Simulation summary

According to LDA, a neutral Pb vacancy in SnPbSe₂Te (space group R3m, #160) (supercell size: 35 atoms) has a density of states within about 0.4 eV of the Fermi level of 0.501 states/eV per atom.